formula, space group, system, theory, remark, result, experiment
ScTaW2C4, P63mc, dilute Cu solute, r²SCAN, -, enthalpy of solution of Cu 3.33 eV; dissolution energy of copper at saturation 3.33 eV; ΔV_rel(Cu) -1.3 Å^3; heat of solution at saturation minus that from the element 0.00 eV, -
Ni5N, Cmmm, (010) surface, r²SCAN, "on (010), O next to Ni, H to N", "r2SCAN E_act for surface dissociation of H2O (gas-phase initial state) 0.68 eV; energy barrier for H2O dissociation from the molecularly adsorbed state (r²SCAN) 0.88 eV; r2SCAN TS energy for H2O dissociation relative to the gas-phase molecule and clean surface 0.68 eV; adsorption energy ΔE_ads of H2O dissociated into neighboring fragments, calculated with r2SCAN 0.48 eV", -
Ti2FeCo3GaGe (100) surface, "Cmme, no. 67", -, r²SCAN, -, surface energy γ 2.1 J/m^2, -
ScO(NO3), "I4, no. 79", -, r2SCAN+rVV10, -, E_form -1.8 eV atom⁻¹, -
Na3V4B10F2, "R-3m, no. 166", -, r²SCAN, -, E_form -1.1 eV atom⁻¹, -
BiSn2Te4, "R-3m, no. 166", -, r2SCAN+rVV10, -, E_form -0.3 eV atom⁻¹, -
LiSr15(O2)16, "Cm, no. 8", -, r2SCAN0, -, mean atomic volume 14 Å³ per atom, -
Sc2Pt5Al, "Pbam, no. 55", -, r²SCAN, -, mass density 14.34 g/cc; signed distance to the hull of all other phases (positive above) 3 meV atom⁻¹; cohesion energy 6.21 eV atom⁻¹; total density of states (TDOS) at E_F 0.58 per eV per atom, -
Zn2Ni(BF4)2F6, "R-3, no. 148", -, r2SCAN+rVV10, -, elastic shear modulus 23 GPa; Young's modulus (Y) 56 GPa, -
Cu3VSe4 (001) surface, "I-42m, no. 121", -, r²SCAN, -, workfunction 5.4 eV, -
YPd2 (311) surface, "Fd-3m, no. 227", -, r²SCAN, -, workfunction 3.7 eV, -
Mg3V2O8, "Cmce, no. 64", -, GGA-PBEsol, -, calculated direct gap E_g^dir 3.36 eV, "optical gap = 3.85 eV (fundamental absorption boundary, optical absorption)"
ScTiGa4, "I-4m2, no. 119", -, r²SCAN, -, net spin moment 0.0 μB per atom, -
Ba2ZnO3, "Immm, no. 71", -, r2SCAN+rVV10, -, E_form -2.4 eV atom⁻¹, -
NiPd5, Cmmm, (001) surface, r²SCAN, -, surface energy γ 1.8 J/m^2, -
SnAs2O7, "P21/c, no. 14", -, r²SCAN, -, mass density 4.51 g/cc; signed distance to the hull of all other phases (positive above) -50 meV atom⁻¹; cohesion energy 4.35 eV atom⁻¹, -
Pd5PtSnSi2, "Pm, no. 6", -, r²SCAN, -, E_form -0.6 eV atom⁻¹, -
Th3CO4, R-3m, -, r²SCAN, -, K_0 182 GPa, -
HfZrO4, "P212121, no. 19", -, DD-RSH-CAM with spin-orbit coupling, -, calculated DD-RSH-CAM minimum direct gap minus fundamental gap 0.00 eV, -
Ag2HgGeS4 (110) surface, "I-42m, no. 121", -, r²SCAN, -, surface energy γ 0.4 J/m^2, -
LiTa3Os4 (110) surface, "I41/amd, no. 141", -, r²SCAN, -, workfunction 4.8 eV, -
rock-salt ZnO, Fm-3m, -, r²SCAN, -, donor level depth E_C − E_D (hydrogenic model) 5.7 meV; hydrogenic donor radius 51.2 Å; static relative permittivity ε_r screening a point charge 24.9, -
double perovskite La2MgIrO6 (111) surface, -, -, r²SCAN, about 1.7 eV less on a face of like energy, electron affinity at the semilocal level 4.49 eV; E_vac − E_VBM (semilocal DFT) 4.78 eV, -
CsNb16V9Cr12Si6Te2, "P-6m2, no. 187", -, r²SCAN, -, E_form -0.2 eV atom⁻¹, -